Q: What does HSE give for a (101) slab of Nb4GaSb2 (space group I4/mcm) (film thickness 11.2 Å)?
A: The N(E) within ~0.2 eV of EF is 0.410 states/eV per atom.

Task: estimate the HSE result for the (100) surface of SrPdSb (space group I41md) (4.5 Å film) (remark: doubtful).
Answer: N(E) within ~0.2 eV of EF 0.397 states/eV per atom

Task: estimate the HSE result for a (10-11) slab of LaC8 (space group P6/mmm) (film thickness 12.7 Å).
Answer: N(E) within ~0.2 eV of EF 0.142 states/eV per atom

Task: estimate the LDA result for TaCrN (space group P31m).
Answer: N(E) within ~0.2 eV of EF 0.670 states/eV per atom